{"formula": "VTa4", "sg": "R-3m", "xc": "r2SCAN-L", "density of states within about 0.2 eV of the Fermi level [states/eV per atom]": 1.486}
{"formula": "InGaAl2N4", "sg": "Pmm2", "xc": "GAM", "volume [Å³ per atom]": 12.3}
{"formula": "LaInCu2O4", "sg": "P2/m", "xc": "DFT (r2SCAN)", "calculated band gap [eV]": 1.64}
{"formula": "Ti4ZnInO2", "sg": "P-6m2", "case": "-1.2% biaxial strain in the (10-10) plane", "xc": "PET-OMAD-S (machine-learned potential)", "lowest optical phonon at the zone centre (negative if imaginary) [cm⁻¹]": 71.32}
{"formula": "LiVOsPb", "sg": "F-43m", "xc": "DFT (PBEsol)", "Poisson's ratio (Hill average)": 0.418, "longitudinal speed of sound in a polycrystal [km/s]": 4.010, "transverse speed of sound in a polycrystal [km/s]": 1.505, "elastic Debye temperature [K]": 204.9}
{"formula": "C49 TiSi2", "sg": "Cmcm", "xc": "hybrid DFT (HSE06)", "density of states within about 0.2 eV of the Fermi level [states/eV per atom]": 0.193}
{"formula": "Mg3Zn2O5", "sg": "Immm", "case": "at 4 GPa", "xc": "HSE06+BSE", "refractive index at 589 nm with excitons": 1.946}
{"formula": "Ti6Nb2VZn3", "sg": "Cmmm", "case": "ε_biax = +2.4% in the (001) plane", "xc": "r2SCAN+SOC", "density of states within about 0.4 eV of the Fermi level [states/eV per atom]": 1.275, "energy relative to the unstrained cell [meV/atom]": 7.998, "mean in-plane stress, positive in tension [GPa]": 3.199}
{"formula": "Mg3CdSSeTe2", "sg": "Cm", "case": "at 2 GPa", "xc": "hybrid DFT (HSE06)", "calculated band gap [eV]": 2.46}
{"formula": "Ba4O3", "sg": "P-43m", "case": "ε_biax = +3.6% in the (111) plane", "xc": "r2SCAN+D3(BJ)", "energy relative to the unstrained cell [meV/atom]": 12.25, "mean in-plane stress, positive in tension [GPa]": 1.681}
{"formula": "Cd2HgS3", "sg": "P63mc", "xc": "DFT (PBEsol)", "lowest optical phonon at the zone centre (negative if imaginary) [cm⁻¹]": 19.69, "mean lattice thermal conductivity at 300 K [W/(m K)]": 3.003, "lattice thermal conductivity across the c axis at 300 K [W/(m K)]": 3.474, "lattice thermal conductivity along the c axis at 300 K [W/(m K)]": 2.062, "mean lattice thermal conductivity at 300 K with a single isotope of each element [W/(m K)]": 3.076}
{"formula": "Zn2Sn2P3As", "sg": "C2", "xc": "DFT (r2SCAN)", "hole mass (harmonic mean over directions) [m_e]": 0.183, "shear modulus (Hill average) [GPa]": 41.53, "Young's modulus (Hill average) [GPa]": 104.2, "Poisson's ratio (Hill average)": 0.254, "longitudinal speed of sound in a polycrystal [km/s]": 5.129, "transverse speed of sound in a polycrystal [km/s]": 2.945}